First-principles data

| crystal | symmetry | theory | result |
|---|---|---|---|
| orthorhombic Ba2Ca2Cu2Ga2O6SeS | Pmma, no. 51 | DFT (r2SCAN) | volume 14.9 Å³/atom |
| olivine magnesium orthosilicate | - | DFT (r2SCAN) | net magnetic moment 0.00 μB/atom |